Calculated properties

We ran DFT (LDA) on NaCaB₅O₆(OH)₆·5H₂O in #2 and found that its elastic modulus C33 is 89.1 GPa, its elastic modulus C44 is 25.8 GPa and its elastic modulus C66 is 25.3 GPa.
When NaClO3 (P213) is measured, the C44 is 11.6 GPa (cubic, single crystal, 298 K). We ran HSEsol on cubic NaClO₃ and found that its elastic modulus C33 is 54.0 GPa, its elastic modulus C44 is 13.0 GPa and its elastic modulus C66 is 13.0 GPa.
When Mg₁₀Si₃O₁₈H₄ in #34 is calculated with AM05, the elastic modulus C33 is 266 GPa, the elastic modulus C44 is 83.8 GPa and the elastic modulus C66 is 83.0 GPa.
We ran B3LYP on orthorhombic ZrCaO₃ and found that its elastic modulus C33 is 270 GPa, its elastic modulus C44 is 84.8 GPa and its elastic modulus C66 is 93.8 GPa.